r2SCAN meta-GGA run on tetragonal Mg₃Rh₄Ge (I4/mmm, #139) finished: states at the Fermi level per eV per atom of its element (Rh 4d) = 0.39, states at the Fermi level per eV per atom of its element (Ge 4s) = 0.044, states at the Fermi level per eV per atom of its element (Ge 4p) = 0.22
r2SCAN meta-GGA run on monoclinic Hf₃Ti₂Al₄ (C2/m, #12) finished: states at the Fermi level per eV per atom of its element (Hf 5d) = 0.59, states at the Fermi level per eV per atom of its element (Ti 3d) = 1.28, states at the Fermi level per eV per atom of its element (Al 3p) = 0.18
r2SCAN meta-GGA run on TiSe (Pnma) finished: states at the Fermi level per eV per atom of its element (Ti 3d) = 0.45, states at the Fermi level per eV per atom of its element (Se 4p) = 0.043
r2SCAN meta-GGA run on trigonal Mg₂Zn₆Ga (P-3m1, #164) finished: states at the Fermi level per eV per atom of its element (Zn 3d) = 0.006, states at the Fermi level per eV per atom of its element (Ga 4s) = 0.027, states at the Fermi level per eV per atom of its element (Ga 4p) = 0.29
r2SCAN meta-GGA run on rhombohedral V₂CS (R-3m, #166) finished: states at the Fermi level per eV per atom of its element (V 3d) = 0.74, states at the Fermi level per eV per atom of its element (C 2p) = 0.064, states at the Fermi level per eV per atom of its element (S 3p) = 0.097
r2SCAN meta-GGA run on monoclinic CrCo₅ (Cm, #8) finished: states at the Fermi level per eV per atom of its element (Cr 3d) = 1.10, states at the Fermi level per eV per atom of its element (Co 3d) = 0.73
r2SCAN meta-GGA run on orthorhombic YMn₆Ge₆ (Immm, #71) finished: states at the Fermi level per eV per atom of its element (Y 4d) = 0.34, states at the Fermi level per eV per atom of its element (Mn 3d) = 0.57, states at the Fermi level per eV per atom of its element (Ge 4s) = 0.011, states at the Fermi level per eV per atom of its element (Ge 4p) = 0.13
r2SCAN meta-GGA run on rhombohedral Sc₄MgZnGa₂ (R-3m, #166) finished: states at the Fermi level per eV per atom of its element (Sc 3d) = 1.10, states at the Fermi level per eV per atom of its element (Zn 3d) = 0.023, states at the Fermi level per eV per atom of its element (Ga 4s) = 0.009, states at the Fermi level per eV per atom of its element (Ga 4p) = 0.062
r2SCAN meta-GGA run on cubic Ce₆PuCoSn₂ (Fm-3m, #225) finished: states at the Fermi level per eV per atom of its element (Sn 5p) = 0.10
r2SCAN meta-GGA run on tetragonal DyTiGe (P4/nmm, #129) finished: states at the Fermi level per eV per atom of its element (Dy 5d) = 0.50, states at the Fermi level per eV per atom of its element (Ti 3d) = 0.45, states at the Fermi level per eV per atom of its element (Ge 4s) = 0.004, states at the Fermi level per eV per atom of its element (Ge 4p) = 0.097
r2SCAN meta-GGA run on tetragonal La₄Ni (I4/m, #87) finished: states at the Fermi level per eV per atom of its element (La 5d) = 0.84, states at the Fermi level per eV per atom of its element (La 4f) = 0.090, states at the Fermi level per eV per atom of its element (Ni 3d) = 0.62
r2SCAN meta-GGA run on orthorhombic Pt₄Zn₄Ga₃ (Immm, #71) finished: states at the Fermi level per eV per atom of its element (Pt 5d) = 0.32, states at the Fermi level per eV per atom of its element (Zn 3d) = 0.008, states at the Fermi level per eV per atom of its element (Ga 4s) = 0.053, states at the Fermi level per eV per atom of its element (Ga 4p) = 0.39
r2SCAN meta-GGA run on Ce4B2N5 (C2/m) finished: states at the Fermi level per eV per atom of its element (Ce 5d) = 0.18, states at the Fermi level per eV per atom of its element (Ce 4f) = 1.32, states at the Fermi level per eV per atom of its element (B 2p) = 0.12, states at the Fermi level per eV per atom of its element (N 2p) = 0.036
r2SCAN meta-GGA run on monoclinic MnPdAu (Cm, #8) finished: states at the Fermi level per eV per atom of its element (Mn 3d) = 0.25, states at the Fermi level per eV per atom of its element (Pd 4d) = 0.13, states at the Fermi level per eV per atom of its element (Au 5d) = 0.053
r²SCAN+U+rVV10 run on trigonal Rb₃Ag₂NiCl₈ (P-3m1, #164) finished: states at the Fermi level per eV per atom of its element (Ag 4d) = 0.34, states at the Fermi level per eV per atom of its element (Ni 3d) = 0.15, states at the Fermi level per eV per atom of its element (Cl 3p) = 0.20
r2SCAN meta-GGA run on hexagonal Hf₅ZnSb₃ (P6₃/mcm, #193) finished: states at the Fermi level per eV per atom of its element (Hf 5d) = 0.57, states at the Fermi level per eV per atom of its element (Zn 3d) = 0.015, states at the Fermi level per eV per atom of its element (Sb 5s) = 0.018, states at the Fermi level per eV per atom of its element (Sb 5p) = 0.080
r2SCAN meta-GGA run on La8PtSn2 (C2/m) finished: states at the Fermi level per eV per atom of its element (La 5d) = 0.95, states at the Fermi level per eV per atom of its element (La 4f) = 0.099, states at the Fermi level per eV per atom of its element (Pt 5d) = 0.23, states at the Fermi level per eV per atom of its element (Sn 5s) = 0.020, states at the Fermi level per eV per atom of its element (Sn 5p) = 0.18
r2SCAN meta-GGA run on monoclinic EuGa (C2/m, #12) finished: states at the Fermi level per eV per atom of its element (Eu 5d) = 0.38, states at the Fermi level per eV per atom of its element (Eu 4f) = 0.58, states at the Fermi level per eV per atom of its element (Ga 4s) = 0.021, states at the Fermi level per eV per atom of its element (Ga 4p) = 0.48
r2SCAN meta-GGA run on monoclinic FeZr₄Se₈ (C2/m, #12) finished: states at the Fermi level per eV per atom of its element (Fe 3d) = 0.54, states at the Fermi level per eV per atom of its element (Zr 4d) = 0.67, states at the Fermi level per eV per atom of its element (Se 4p) = 0.083
r2SCAN meta-GGA run on monoclinic LaCu₂In₂ (C2/m, #12) finished: states at the Fermi level per eV per atom of its element (La 5d) = 0.89, states at the Fermi level per eV per atom of its element (La 4f) = 0.091, states at the Fermi level per eV per atom of its element (Cu 3d) = 0.089, states at the Fermi level per eV per atom of its element (In 5s) = 0.060, states at the Fermi level per eV per atom of its element (In 5p) = 0.52
r2SCAN meta-GGA run on monoclinic Co₅Ni₅Pt₂ (C2/m, #12) finished: states at the Fermi level per eV per atom of its element (Co 3d) = 0.62, states at the Fermi level per eV per atom of its element (Ni 3d) = 0.57, states at the Fermi level per eV per atom of its element (Pt 5d) = 0.33
r2SCAN meta-GGA run on orthorhombic Mn₃NiRh₂As₃ (Amm2, #38) finished: states at the Fermi level per eV per atom of its element (Mn 3d) = 0.31, states at the Fermi level per eV per atom of its element (Ni 3d) = 0.48, states at the Fermi level per eV per atom of its element (Rh 4d) = 0.54, states at the Fermi level per eV per atom of its element (As 4s) = 0.041, states at the Fermi level per eV per atom of its element (As 4p) = 0.29
r2SCAN meta-GGA run on orthorhombic YCu₂ZnGa (Imm2, #44) finished: states at the Fermi level per eV per atom of its element (Y 4d) = 1.01, states at the Fermi level per eV per atom of its element (Cu 3d) = 0.14, states at the Fermi level per eV per atom of its element (Zn 3d) = 0.016, states at the Fermi level per eV per atom of its element (Ga 4s) = 0.048, states at the Fermi level per eV per atom of its element (Ga 4p) = 0.70
r2SCAN meta-GGA run on tetragonal Rh₂IrGa₃ (P4/mmm, #123) finished: states at the Fermi level per eV per atom of its element (Rh 4d) = 0.44, states at the Fermi level per eV per atom of its element (Ir 5d) = 0.28, states at the Fermi level per eV per atom of its element (Ga 4s) = 0.057, states at the Fermi level per eV per atom of its element (Ga 4p) = 0.12
r2SCAN meta-GGA run on triclinic Nb₇O₁₃ (P-1, #2) finished: states at the Fermi level per eV per atom of its element (Nb 4d) = 0.31, states at the Fermi level per eV per atom of its element (O 2p) = 0.027
r2SCAN meta-GGA run on orthorhombic ZrNbAs (Pnma, #62) finished: states at the Fermi level per eV per atom of its element (Zr 4d) = 0.63, states at the Fermi level per eV per atom of its element (Nb 4d) = 0.59, states at the Fermi level per eV per atom of its element (As 4s) = 0.011, states at the Fermi level per eV per atom of its element (As 4p) = 0.084
r2SCAN meta-GGA run on orthorhombic LaEu₃Si₄ (Pmm2, #25) finished: states at the Fermi level per eV per atom of its element (La 5d) = 0.50, states at the Fermi level per eV per atom of its element (La 4f) = 0.047, states at the Fermi level per eV per atom of its element (Eu 5d) = 0.50, states at the Fermi level per eV per atom of its element (Eu 4f) = 0.62, states at the Fermi level per eV per atom of its element (Si 3p) = 0.14
r2SCAN meta-GGA run on orthorhombic La₄GaC (Cmc2₁, #36) finished: states at the Fermi level per eV per atom of its element (La 5d) = 0.73, states at the Fermi level per eV per atom of its element (La 4f) = 0.082, states at the Fermi level per eV per atom of its element (Ga 4s) = 0.047, states at the Fermi level per eV per atom of its element (Ga 4p) = 0.21, states at the Fermi level per eV per atom of its element (C 2p) = 0.17
r2SCAN meta-GGA run on Ba3In (P63/mmc) finished: states at the Fermi level per eV per atom of its element (Ba 5d) = 0.40, states at the Fermi level per eV per atom of its element (In 5s) = 0.006, states at the Fermi level per eV per atom of its element (In 5p) = 0.35
r2SCAN meta-GGA run on ScCr6Si6 (P6/mmm) finished: states at the Fermi level per eV per atom of its element (Sc 3d) = 0.43, states at the Fermi level per eV per atom of its element (Cr 3d) = 0.91, states at the Fermi level per eV per atom of its element (Si 3p) = 0.10
r²SCAN+rVV10 run on rhombohedral AgTeSe (R3m, #160) finished: states at the Fermi level per eV per atom of its element (Ag 4d) = 0.15, states at the Fermi level per eV per atom of its element (Te 5s) = 0.011, states at the Fermi level per eV per atom of its element (Te 5p) = 0.74, states at the Fermi level per eV per atom of its element (Se 4p) = 0.41
r2SCAN meta-GGA run on tetragonal Ca₂Pt₇CuP₃ (I-4m2, #119) finished: states at the Fermi level per eV per atom of its element (Ca 3d) = 0.13, states at the Fermi level per eV per atom of its element (Pt 5d) = 0.26, states at the Fermi level per eV per atom of its element (Cu 3d) = 0.29, states at the Fermi level per eV per atom of its element (P 3p) = 0.30